Calculated properties

compound, symmetry, system, method, remark, result
monoclinic hafnium(IV) oxide, "P21/c, No. 14", "W substitutional on Hf, charge -1, spin 3/2, about C1 symmetry, nucleus: O with 3 Hf at 2.12 to 2.26 Å and 1 W at 2.22 Å, 2.22 Å from the atom with the most spin", PBEsol on HSE06 geometries, -, isotropic ¹⁷O hyperfine constant A_iso -2.62 MHz; ¹⁷O anisotropic hfi parameter (A∥ − a)/2 1.51 MHz; ¹⁷O quadrupolar coupling constant CQ -1.17 MHz; ∫(ρ↑ − ρ↓) dV over the atom's Voronoi cell 0.085 electrons
theta-aluminum(III) oxide, "C2/m, No. 12", "Al vacancy defect, charge +1, spin 1, on the Al site with 4 O at a mean 1.77 Å, about C1 symmetry, nucleus: O with 4 Al at 1.81 to 2.03 Å, 2.65 Å from the atom with the most spin", r²SCAN on HSE06 geometries, the state is in doubt; in a test radical the isotropic part was over 25% off the all-electron value, isotropic ¹⁷O hyperfine constant A_iso -3.95 MHz; ¹⁷O anisotropic hfi parameter (A∥ − a)/2 -3.04 MHz
alpha-quartz silicon(IV) oxide, "P3221, No. 154", "Al substitutional on Si, charge +1, spin 1, about C2 symmetry, nucleus: O with 1 Si at 1.60 Å and 1 Al at 1.67 Å, 2.79 Å from the atom with the most spin, mean of 2 alike", DD-PBE0 on HSE06 geometries, "HSE06, which gave the structure, may spread the hole too far", isotropic ¹⁷O hyperfine constant A_iso -3.39 MHz; ¹⁷O anisotropic hfi parameter (A∥ − a)/2 -3.22 MHz; ¹⁷O quadrupolar coupling constant CQ -3.70 MHz; ∫(ρ↑ − ρ↓) dV over the atom's Voronoi cell 0.054 electrons